A complex of Pt at a substitutional site and Zn at a substitutional site (Pt(Si)–Zn(Si)) in diamond cubic silicon [Fd3̄m, no. 227] (charge -1, spin 1/2, about Cs symmetry, nucleus: Pt with 3 Si at 2.32 to 2.34 Å and 1 Zn at 2.54 Å, part of the defect and with the most spin) was studied in PBEsol on HSE06 geometries (remark: transition-metal guests' couplings missed their lab check; sensitive to the k-mesh; much of the isotropic part may be the PAW potential's error; rough, as it's sensitive to the k-mesh; the orbital term is left out, and may be large), where its isotropic ¹⁹⁵Pt hyperfine coupling constant A_iso equals -62.3 MHz.